Simulation summary

1. ordered WSe₁.₅Te₀.₅ in P3m1, trigonal, Cl on the Se site (Cl_Se) (site 2 of 3), 8.33% Cl: rev-vdW-DF2 theoretical largest E_g near the Fermi energy 0.728 eV, theoretical gap between the highest occupied and lowest unoccupied levels 0.000 eV
2. copper indium oxide (CuInO₂) in C2/m, monoclinic, Zn on the Cu site (Zn_Cu), under +0.75% of biaxial strain in the (11-20) plane, 1 in 9: r2SCAN meta-GGA theoretical largest E_g near the Fermi energy 0.496 eV, theoretical gap between the highest occupied and lowest unoccupied levels 0.000 eV